Calculated properties

* Sc₄SeS₂ in R3̄m, neutral S vacancy, 28-atom supercell, referenced to the pure elements: PBEsol formation energy 4.6 eV
* V₂O₅ in Fdd2, neutral O vacancy (site 2 of 3), 28-atom simulation cell, O-rich chemical potentials: SCAN+rVV10 (remark: doubtful: it includes the strain energy of another functional's geometry) formation energy 5.4 eV
* La3Ag5Zn6 in C2/m, neutral Zn vacancy (8-fold site), 28-atom cell, from the pure elements: r2SCAN formation energy 1.1 eV
* RbTlC2O6 in R-3, neutral Tl interstitial, 30-atom cell, from the pure elements: HSE06 formation energy 1.5 eV
* Mg₆Pt₅Au in P2/m, neutral Au-on-Mg antisite defect (next to 2 Au, 4 Mg and 6 Pt), 24-atom supercell, referenced to the pure elements: MACE-MPA-0 (machine-learned potential) formation energy 1.3 eV
* TiMo2Al8 in Cm, neutral Al vacancy (site 8 of 8), 33-atom cell, from the pure elements: HSE06 (remark: doubtful: it includes the strain energy of another functional's geometry) formation energy 2.1 eV
* Cu₂ZnSiSe₂Te₂ in Fmm2, neutral Zn vacancy, 32-atom supercell, referenced to the pure elements: PBEsol formation energy 1.0 eV
* CaPd₆In₆ in C2/m, neutral In vacancy (14-fold site), 26-atom supercell, referenced to the pure elements: BEEF-vdW (remark: doubtful: it includes the strain energy of another functional's geometry) formation energy 1.3 eV
* InAl₃P₄ in Pm, neutral H interstitial, 32-atom supercell, referenced to the pure elements: PBEsol+D3(BJ) (remark: doubtful: it includes the strain energy of another functional's geometry) formation energy 1.4 eV
* Ru₂Co₂PtAl₅ in P4mm, neutral Al vacancy (site 2 of 5), 40-atom supercell, referenced to the pure elements: BEEF-vdW (remark: doubtful: it includes the strain energy of another functional's geometry) formation energy 3.7 eV
* Hf₃ZrS₇Se in P3m1, neutral S vacancy (site 3 of 7), 36-atom supercell, referenced to the pure elements: SevenNet-0+D3(BJ) (machine-learned potential) formation energy 3.0 eV
* InAlB₂P₄ in Pmm2, neutral Al-on-P antisite defect (site 2 of 3), 32-atom supercell, referenced to the pure elements: optB88-vdW (remark: doubtful: it includes the strain energy of another functional's geometry) formation energy 1.1 eV